Simulation summary

A surface Si atom (bonded to H and Si, and to 2 O of the adsorbate; 0.8 Å below the adsorbate-free surface's top heavy atom) beside reacted RuO4 (split into ORu (on Si) and 3 × O (on Si)) on Si(100)-(2×1), with one NH2 and one H on each dimer, and every NH2 on the same side of the row (coverage 0.85 per nm²) was studied in HSE06 ΔSCF on r²SCAN+rVV10 geometries (remark: its lab check passed, but had no case like this; other products may be lower), where its core-level Si 2p3/2 binding energy (from the vacuum level of the adsorbate-free surface, calibrated to one measured line) equals 105.03 eV and its core-level Si 2p3/2 binding-energy shift (relative to the substrate's own line) equals 1.67 eV.
A Si atom (bonded to 3 H and Si) of intact adsorbed Si2H6 on pristine monoclinic HfO2(-111) (0.76 nm⁻² coverage) was studied in HSE06 ΔSCF on r²SCAN+rVV10 geometries (remark: its lab check passed, but had no case like this; at best metastable, as a reacted form is lower), where its core-level Si 2p3/2 binding energy (from the vacuum level of the adsorbate-free surface, calibrated to one measured line) equals 104.93 eV.
A surface Si atom (bonded to 3 C, and to C of the adsorbate; 0.1 Å above the adsorbate-free surface's top heavy atom) beside reacted InMe3 (split into CH3In (on C and Si), CH3 (on Si) and CH3 (on C)) on bare 4H-SiC(11-20) (coverage 0.93 per nm²) was studied in r²SCAN ΔSCF on r²SCAN+rVV10 geometries (remark: its lab check passed, but had no case like this; other products may be lower), where its core-level Si 2p3/2 binding energy (from the vacuum level of the adsorbate-free surface, calibrated to one measured line) equals 105.03 eV, its core-level Si 2p3/2 binding-energy shift (relative to the substrate's own line) equals -0.51 eV, its initial-state part of the Si 2p3/2 shift (relative to the substrate's own line) equals -0.72 eV and its final-state (screening) part of the Si 2p3/2 shift (relative to the substrate's own line) equals 0.21 eV.
Within HSE06 ΔSCF on r²SCAN+rVV10 geometries, a surface Si atom (bonded to 3 N, and to C of the adsorbate; 0.3 Å below the adsorbate-free surface's top heavy atom) beside intact adsorbed hexafluoroacetylacetone (enol) on pristine (0001) facet of β-phase Si3N4 (0.67 nm⁻² coverage) (remark: its lab check passed, but had no case like this; the surface is metastable, as it has a lower form; at best metastable, as a reacted form is lower) is found to have a core-level Si 2p3/2 binding energy (from the vacuum level of the adsorbate-free surface, calibrated to one measured line) of 107.49 eV and a core-level Si 2p3/2 binding-energy shift (relative to the substrate's own line) of 0.67 eV.